Simulation summary

PET-OMat-S+D3(BJ) (machine-learned potential) predicts that Zn4S3Te (space group No. 8) (at 4 GPa) has an atomic volume of 20.4 Å^3/atom.
PET-OMat-S (machine-learned potential) predicts that Fe5Mn5B4Si2 (space group No. 8) (under biaxial strain of -2% in the (001) plane) has an atomic volume of 9.6 Å^3/atom.